Compound & Symmetry & System & Method & Remark & Result \\
\hline
amorphous Ga-Zn oxide (Ga:Zn = 5:1) & - & O atom (bonded to 2 Ga and 1 Zn; 3.82 Å from the defect) at interstitial H (charge -1; as H on metal; nearest metals Ga at 1.5 Å, Zn at 2.1 Å, Ga at 2.5 Å, Ga at 2.8 Å and Ga at 2.9 Å) & LAK on r2SCAN geometries & such values missed their lab check; a learned potential made the glass; usually not the lowest form at this charge & oxygen-17 quadrupolar coupling C_Q 5.89 MHz \\
surface reaction CH$_{3}$C(O)$_{2}$CHCO_ads → CH$_{3}$C(CH)(O)O_ads + CO_ads over Ir(100) & - & - & rev-vdW-DF2 & - & C–C separation in the transition state of the bond undergoing scission 1.70 angstrom; modulus of the imaginary harmonic frequency of the transition structure on a rigid slab 311 cm^-1; net charge on the adsorbate at the saddle point (Bader partitioning) -1.00 e; ΔZPE‡ (forward) -0.06 eV \\
CuBr(110) facet & - & reaction Cu(PMe3)2* + Br* → Cu vacancy + CuBr(PMe3)2(g) at a top Cu atom (originally bonded to 3 Br), 1.78 nm² slab cell & rev-vdW-DF2//r2SCAN+rVV10 & not checked against measurements; a state may be metastable; the whole slab distorted, so it may not be the real surface & desorption energy of the etching product 1.76 eV \\
Nb$_{4}$N$_{3}$ & I4/mmm & chlorine diffusing interstitially, chlorine substitutes for and ejects a lattice nitrogen atom during migration, within the (001) plane, where diffusion is slowest & PBEsol + harmonic transition-state theory on rescaled r2SCAN geometries and vibrations & not checked against measurements; the small cell strains the saddle, raising its energy; a lower path may have been missed; most of the impurity would be trapped at vacancies, so a measured diffusivity would be lower & log10 of the diffusion coefficient in m²/s at 100 °C -58.6; log10 of the diffusion coefficient in m²/s at 400 °C -35.1; log10 of the diffusion coefficient in m²/s at 800 °C -24.2; activation energy for diffusion from the Arrhenius slope at 400 °C 3.90 eV; log10 of the diffusion pre-exponential factor D$_{0}$ (m²/s) at 400 °C -5.8 \\
CoSi2 & Fm-3m & K on Co's site & DFT-r2SCAN & - & Bader charge on K 0.55 e; μ(K) 0 Bohr magnetons; trace of the relaxation volume tensor 28.1 Å^3; minimum K-Si distance 2.80 angstrom \\
CH$_{3}$CH$_{2}$OH adsorbed on a (0001) ruthenium surface already carrying 2.5 acetylacetonate groups per square nanometer & - & 1.59 nm² cell, acac: acetylacetonate & rev-vdW-DF2 & - & net QTAIM charge on the adsorbate 0.10 e; Δφ on adsorption -0.34 eV; top harmonic vibrational frequency of the adsorbed species 3120 cm^-1 \\
SiO$_{2}$(101) (α-cristobalite, 4.9 F/nm²) & - & etch step (*O)3SiF + ClF3(g) → (*O)2SiF2 + *OClF2 (ClF3 breaking the Si-O back bond), A$_{cell}$ = 1.63 nm² & r2SCAN+rVV10 & not checked against measurements & net energy change from non-interacting reactants to product at the preferred site among those tested -0.34 eV \\
aluminum nitride & - & beryllium-for-aluminum substitution adjacent to a carbon-for-nitrogen substitution (Be$_{\mathrm{Al}}$–C$_{\mathrm{N}}$), charge +1, spin 1/2, about Cs symmetry, nucleus: Al with 4 N at 1.87 to 2.02 Å, 3.0 Å from the atom with the most spin, mean of 2 alike & DFT-HSE06 & this charge is never the stable one & aluminum-27 nuclear quadrupole coupling eQV_zz/h 9.50 MHz; η 0.64; integrated spin magnetization in the atom's Voronoi volume 0.017 electrons; local s-channel spin population (PAW-sphere projection) 0.004 electrons; p contribution to the site's PAW-sphere spin magnetisation 0.008 electrons; atomic d spin population ρ$_{d}$ (PAW sphere) 0.002 electrons \\
interstitial hydrogen near the interface between amorphous La$_{2}$O$_{3}$ and the underlying amorphous SiO$_{2}$ & - & amorphous SiO$_{2}$ layer, 3.5 Å away from interface 2, bonded to 1 oxygen when the charge is +1 and to 1 silicon when it is -1 & DFT-HSE06 & one site in one model; not converged with the cell's size; its depth differs with its charge; this method missed its lab check & thermodynamic charge-state transition energy (+1/-1) measured from the valence band top of amorphous La$_{2}$O$_{3}$ 3.14 eV; separation between the amorphous La$_{2}$O$_{3}$ conduction-band edge and the +1/-1 trap level, E$_{C}$ − E$_{t}$ 1.58 eV; thermodynamic charge-state transition energy (+1/-1) measured from the valence band top of amorphous SiO$_{2}$ 5.34 eV; separation between the amorphous SiO$_{2}$ conduction-band edge and the +1/-1 trap level, E$_{C}$ − E$_{t}$ 2.13 eV \\
amorphous In-Ga oxide (In:Ga = 1:2) & - & O atom (neighbours Ga at 1.83 Å (which has 4 O), In at 2.08 Å (5 O), In at 2.20 Å (6 O)), defect-free, quenched sample 3 & LAK ΔSCF on r2SCAN geometries & not checked against measurements; a learned potential made the glass & O 1s BE shift vs. mean O BE of the defect-free film -0.53 eV \\
hydroxylated (-111) surface of monoclinic HfO$_{2}$ with 2.3 terminal and 2.3 bridging OH groups per nm² & - & surface Hf atom (bonded to 6 O, and to Cl of the adsorbate; 1.5 Å below the adsorbate-free surface's top heavy atom; one of 2 alike) beside reacted SiMe2Cl2 (split into C2H6ClSi (on Hf and O) and Cl (on Hf)), surface concentration Γ = 0.76 nm⁻² & r2SCAN+rVV10 & other products may be lower & smallest bonded Hf–O distance 1.99 angstrom; distance from Hf to its farthest bonded O neighbor 2.43 angstrom; Hf–Cl bond length to the adsorbate 2.48 angstrom \\
P21/c monoclinic phase of HfO$_{2}$ with Eu dopants at 18.8% of cation sites and charge-neutralizing O vacancies at 4.69% of sites & - & zero pressure, one Hf$_{26}$Eu$_{6}$O$_{61}$ SQS & DFT (LDA) & - & ⟨ε^S⟩, static relative permittivity 17.1; ε$_{min}$^S (static, smallest principal value) 15.2; second-largest principal static permittivity at constant strain 17.7; largest principal static relative permittivity ε^S 18.6 \\